Computed values

According to PW91, trigonal MgHgSe2 (space group P3m1) (remark: doubtful: the gap is so narrow that the bands may be inverted) has a conduction-band effective mass of 0.04 m₀.
At the r2SCAN+rVV10 level, fcc Pb (at 4 GPa) shows a DOS near E_F (about ±0.2 eV) of 0.447 states/eV per atom and a mean Fermi velocity ⟨v_F⟩ of 15.79 10⁵ m/s.